Calculated properties

When Bi2Sb2Te3 (R-3m) is calculated with r2SCAN+D4, the enthalpy of formation is -0.2 eV per atom.
When Ti2SiN (P63/mmc) is calculated with r²SCAN, the enthalpy of formation is -1.3 eV per atom.
When tin monosulfide (Pnma) is calculated with HSE06+D3, the enthalpy of formation is -0.5 eV per atom. In the lab, it shows a formation enthalpy of -0.5182 eV/atom (298 K).
We ran r²SCAN on ScWB₃ (Cmcm) and found that its enthalpy of formation is -0.7 eV per atom.